Calculated properties

r²SCAN+rVV10 predicts that Bi4Ba3Li4 (Immm) has an elongation of the equilibrium shape of 1.01, a flatness of the equilibrium shape of 1.106, a share of the equilibrium shape on its main form of face of 29 %, a mean surface energy of the equilibrium shape of 0.64 J/m², a formation energy of a 5 nm particle of -0.800 eV per atom and a sphericity of the equilibrium shape of 0.95.

r2SCAN gives AlPt2Ca3 (Fd-3m) (remark: with most of the surface rearranged) an elongation of the equilibrium shape of 1, a flatness of the equilibrium shape of 1, a share of the equilibrium shape on its main form of face of 60 %, a mean surface energy of the equilibrium shape of 0.585 J/m², a formation energy of a 5 nm particle of -0.657 eV per atom and a sphericity of the equilibrium shape of 0.92.

r2SCAN gives Sn2Cu2Ce (P4/nmm) an elongation of the equilibrium shape of 1, a flatness of the equilibrium shape of 1.02, a mean surface energy of the equilibrium shape of 1.02 J/m², a formation energy of a 5 nm particle of -0.275 eV per atom, a sphericity of the equilibrium shape of 0.96 and a share of the equilibrium shape on {001} of 1.9 %.

r2SCAN gives Ta2Y5O12 (C2/m) an elongation of the equilibrium shape of 1.32, a flatness of the equilibrium shape of 1.08, a share of the equilibrium shape on its main form of face of 42 %, a mean surface energy of the equilibrium shape of 1.162 J/m², a formation energy of a 5 nm particle of -3.502 eV per atom and a sphericity of the equilibrium shape of 0.91.

r²SCAN+D4 predicts that As2Te2Se (R-3m) has an elongation of the equilibrium shape of 1, a flatness of the equilibrium shape of 1.81, a share of the equilibrium shape on its main form of face of 39 %, a mean surface energy of the equilibrium shape of 0.22 J/m², a formation energy of a 5 nm particle of 0.007 eV per atom and a sphericity of the equilibrium shape of 0.87.

r2SCAN predicts that MnZr6Te2 (P-62m) has an elongation of the equilibrium shape of 1.31, a flatness of the equilibrium shape of 1, a share of the equilibrium shape on its main form of face of 54 %, a mean surface energy of the equilibrium shape of 1.27 J/m², a formation energy of a 5 nm particle of -0.327 eV per atom and a sphericity of the equilibrium shape of 0.94.

r2SCAN predicts that Zr3As (P4_2/n) has an elongation of the equilibrium shape of 1, a flatness of the equilibrium shape of 1, a share of the equilibrium shape on its main form of face of 17 %, a mean surface energy of the equilibrium shape of 1.765 J/m², a formation energy of a 5 nm particle of -0.551 eV per atom and a sphericity of the equilibrium shape of 0.97.

r2SCAN predicts that TaW7 (P4/mmm) has an elongation of the equilibrium shape of 1.01, a flatness of the equilibrium shape of 1, a mean surface energy of the equilibrium shape of 3.618 J/m², a formation energy of a 5 nm particle of 0.400 eV per atom and a sphericity of the equilibrium shape of 0.96.